First-principles data

According to r2SCAN+rVV10, the reaction O-[C4H12NSi]* + HfCl4 → O-HfCl3* + [C4H12NSi]Cl at a full inhibitor layer of bis(dimethylamino)dimethylsilane (bound by SiMe2(NMe2)2 + H* → SiC4H12N* + C2H7N; 2.1 per nm²), less one molecule per cell, on amorphous SiO2 surface bearing 4.1 OH groups per nm² (supercell area of 1.45 nm²) (remark: one patch of a glass that a learned potential made; the reference layer relaxed to a lower form; the slab has a lower form) has a transition-state Si–Cl distance (reacting atoms) of 2.71 angstrom, a transition-state Hf–O distance (reacting atoms) of 2.09 angstrom, a transition-state Si–O distance (reacting atoms) of 2.35 angstrom and a transition-state Hf–Cl distance (reacting atoms) of 2.55 angstrom.